Computed values

hexagonal ZrP (space group #194) by rSCAN -> DOS near E_F (about ±0.2 eV) 0.276 states/eV per atom
Si2CGe (space group #115) by DFT (PBEsol) -> DOS near E_F (about ±0.2 eV) 0.222 states/eV per atom, Fermi-surface average of v_F 5.205 10⁵ m/s
RuCo3 (space group #166), -3% biaxial strain in the (0001) plane, other dimensions held by DFT (PBEsol) -> DOS near E_F (about ±0.2 eV) 1.295 states/eV per atom, Fermi-surface average of v_F 3.235 10⁵ m/s, spin polarization near E_F -28.28 %, maximum spin magnetic moment on a single atom 1.537 Bohr magnetons, energy difference ΔE with respect to the unstrained lattice 45.97 meV per atom, avg. in-plane stress (+ = tension) -23.55 GPa
T-La2CuO4 (space group I4/mmm) by DFT (PBEsol) -> DOS near E_F (about ±0.2 eV) 0.161 states/eV per atom
RuCu4 (space group #166), on the lattice of NiCu4 by DFT-LDA -> DOS near E_F (about ±0.2 eV) 0.631 states/eV per atom
GeSi3C3Sn (space group #6) by DFT (PBE) -> DOS near E_F (about ±0.2 eV) 0.189 states/eV per atom
ordered NbAs0.5P0.5 (space group #44), +1.5% uniaxial strain along [001] by RPBE (remark: doubtful) -> DOS near E_F (about ±0.2 eV) 0.181 states/eV per atom
Pt3Zn3As2 (space group #25) by DFT (PBE) -> DOS near E_F (about ±0.2 eV) 0.436 states/eV per atom
ordered HgS0.5Te0.5 (space group #160), on the lattice of Cd2STe by DFT-LDA -> DOS near E_F (about ±0.2 eV) 0.083 states/eV per atom, Voigt–Reuss–Hill shear modulus 12.29 GPa, Hill-averaged Young's modulus 34.38 GPa, C11 78.82 GPa, C12 45.74 GPa, C13 43.15 GPa
ScBiTi2O6 (space group #146) by DFT (PBEsol) -> DOS near E_F (about ±0.2 eV) 0.533 states/eV per atom
SnZnSeTe (space group #160) by LDA (VWN) -> DOS near E_F (about ±0.2 eV) 0.257 states/eV per atom, Fermi-surface average of v_F 6.529 10⁵ m/s
NiH (space group Fm-3m) by AM05 (remark: doubtful) -> DOS near E_F (about ±0.2 eV) 0.396 states/eV per atom
TiNbN2 (space group #187) by DFT (PBE) -> DOS near E_F (about ±0.2 eV) 0.455 states/eV per atom, Fermi-surface average of v_F 2.229 10⁵ m/s, spin polarization near E_F -20.46 %, maximum spin magnetic moment on a single atom 0.422 Bohr magnetons
PtCuOSe (space group R3m), -0.5% biaxial strain in the (10-10) plane by DFT (PBEsol) -> DOS near E_F (about ±0.2 eV) 0.627 states/eV per atom, energy difference ΔE with respect to the unstrained lattice 0.288 meV per atom, avg. in-plane stress (+ = tension) -0.717 GPa
Cr3Co3Ir2 (space group #187), +0.8% biaxial strain in the (0001) plane by DFT (PBE) -> DOS near E_F (about ±0.2 eV) 1.045 states/eV per atom
VSe2 (space group P-3m1) by PBE+D3(BJ) (remark: doubtful) -> DOS near E_F (about ±0.2 eV) 0.646 states/eV per atom
Co2AlBi (space group #4), -1% uniaxial strain along [010] by DFT (PBE) (remark: doubtful) -> DOS near E_F (about ±0.2 eV) 0.585 states/eV per atom
Ti2TaCu3 (space group #156), at 10 GPa by DFT (PBE) -> DOS near E_F (about ±0.2 eV) 0.987 states/eV per atom
VW3 (space group #65) by PBE+SOC -> DOS near E_F (about ±0.2 eV) 0.460 states/eV per atom
HfMo3N4 (space group #12) by DFT (PBEsol) -> DOS near E_F (about ±0.2 eV) 0.376 states/eV per atom
TiMo2 (space group #139) by r2SCAN meta-GGA -> DOS near E_F (about ±0.2 eV) 0.781 states/eV per atom
LiYCu4 (space group #216), -2.25% uniaxial strain along [110] by DFT (PBEsol) -> DOS near E_F (about ±0.2 eV) 0.587 states/eV per atom, energy difference ΔE with respect to the unstrained lattice 1.882 meV per atom, stress along the uniaxial loading direction (positive for tension) -2.201 GPa
ordered Hf0.5Ti0.5Si2 (space group #38), +2.4% uniaxial strain along [100] by r2SCAN meta-GGA -> DOS near E_F (about ±0.2 eV) 0.217 states/eV per atom
Hf2ZrS5Te (space group P3m1), +2.4% biaxial strain in the (0001) plane, other dimensions held by PBE+D3(BJ) (remark: doubtful) -> DOS near E_F (about ±0.2 eV) 0.136 states/eV per atom
Li2CdPb (space group #225) by revPBE -> DOS near E_F (about ±0.2 eV) 0.354 states/eV per atom, Fermi-surface average of v_F 10.24 10⁵ m/s
VMoN2 (space group #187) by DFT (PBE) -> DOS near E_F (about ±0.2 eV) 0.623 states/eV per atom
PbZnTe2 (space group R-3m) by DFT (PBEsol) -> DOS near E_F (about ±0.2 eV) 0.207 states/eV per atom, Fermi-surface average of v_F 6.067 10⁵ m/s
ordered Pt2Ge0.5Si0.5 (space group #187), on the lattice of Ni4GeSi by DFT (PBEsol) -> DOS near E_F (about ±0.2 eV) 0.386 states/eV per atom
ReSSe, 2D slab, on the lattice of WSSe by DFT (PBE) -> DOS near E_F (about ±0.2 eV) 1.092 states/eV per atom, spin polarization near E_F 19.04 %, maximum spin magnetic moment on a single atom 0.359 Bohr magnetons
Zn3P2 (space group Pn-3m) by SCAN -> DOS near E_F (about ±0.2 eV) 0.083 states/eV per atom
ZrMoSe4 (space group #10) by rev-vdW-DF2 -> DOS near E_F (about ±0.2 eV) 0.619 states/eV per atom
InSn3 (space group #225), +1.6% uniaxial strain along [111] by DFT-LDA -> DOS near E_F (about ±0.2 eV) 0.568 states/eV per atom